Calculated properties

crystal & space group & case & method & remark & result \\
\hline
α-quartz silicon dioxide & P3_121, no. 152 & biaxially strained by +1.5% in the (0001) plane, cell otherwise fixed & r2SCAN & doubtful & hole effective mass (harmonic mean over directions) 3.617 m₀ \\
YSc2In2N5 & R3m, no. 160 & uniaxial [11-20] strain of +1.5%, laterally clamped & PBEsol & - & hole effective mass (harmonic mean over directions) 0.413 m₀; strain energy per atom 2.899 meV/atom; applied uniaxial stress (σ > 0 for tension) 5.206 GPa \\
GeSb2Se2Te2 & - & sheet, -0.75% biaxial strain in its plane & PBEsol & - & hole effective mass (harmonic mean over directions) 0.360 m₀; strain energy per atom 0.884 meV/atom; mean in-plane 2D stress (positive = tensile) -0.899 N/m \\
Bi4PO4I & C2/m & - & r2SCAN & - & hole effective mass (harmonic mean over directions) 0.728 m₀ \\
scheelite-type silver perrhenate & - & biaxially strained by +3.6% in the (100) plane, cell otherwise fixed & PBEsol & doubtful & hole effective mass (harmonic mean over directions) 2.231 m₀ \\
ilmenite-type sodium niobium oxide & - & - & GLLB-SC & doubtful & hole effective mass (harmonic mean over directions) 3.204 m₀ \\
PI3 & R-3 & at 4 GPa & r2SCAN+D3(BJ) & - & hole effective mass (harmonic mean over directions) 0.703 m₀ \\
GeSi3O8 & P3, no. 143 & under uniaxial strain of -1.6% in the [0001] direction & PBEsol & - & hole effective mass (harmonic mean over directions) 1.877 m₀; strain energy per atom 2.565 meV/atom; applied uniaxial stress (σ > 0 for tension) -3.100 GPa \\
H4MnO2BrCl & Cm, no. 8 & - & PBE & doubtful & hole effective mass (harmonic mean over directions) 2.038 m₀ \\
BaPbZr2O6 & Amm2, no. 38 & - & PBE & - & hole effective mass (harmonic mean over directions) 1.430 m₀ \\
InBN2 & P3m1 & - & LDA & - & hole effective mass (harmonic mean over directions) 0.311 m₀ \\
SnPt3S8 & - & sheet & PBEsol & - & hole effective mass (harmonic mean over directions) 0.633 m₀ \\
BaPbSn2O6 & P4/mmm & +1.2% shear strain between [100] and [001] & PBEsol & doubtful & hole effective mass (harmonic mean over directions) 1.408 m₀ \\
PbSiC2 & P-4m2, no. 115 & - & PBEsol & - & hole effective mass (harmonic mean over directions) 0.249 m₀ \\
Ga2Al2GeO8 & Cm & - & PBE & doubtful & hole effective mass (harmonic mean over directions) 3.676 m₀ \\
AgNa3O2 & R-3m, no. 166 & - & PBE+U+D3(BJ) & doubtful & hole effective mass (harmonic mean over directions) 2.935 m₀ \\